According to PBEsol, the band of the antisymmetric Hf-Cl stretch of Cl bonded to Hf (mixed with the skeletal bend at Si bonded to four O; 2 modes per cell) at the reacting site after the step Si-O-H* + HfCl4 → Si-O-HfCl3* + HCl (earlier: SiCl4 binds at O-H and loses Cl as HCl, then H2O replaces the grafted group's Cl with OH, releasing HCl (three times)) on α-cristobalite SiO2(101) with a single-silanol density of 4.9 nm⁻² (cell area 1.6 nm²) (remark: not checked against measurements; the product may have lower forms; less sure, as it couples to atoms that were held; rough, from few k-points) has an IR band intensity per simulation cell (sum over both field directions parallel to the surface) of 120 km/mol. According to r2SCAN+rVV10, the band of the skeletal bend at CH bonded to two C (mixed with the bend of CH bonded to two C and Cu; C-C stretch of CH bonded to two C; the 2nd highest in wavenumber of 5 such; one mode per cell) at the reacting site after the step aniline → NHPh* + H* (aniline dissociates at a bond to H) on bare Cu(111) (0.9 nm² cell) (remark: not checked against measurements; the product may have lower forms) has an IR intensity per cell with the field normal to the surface of 0.5 km/mol.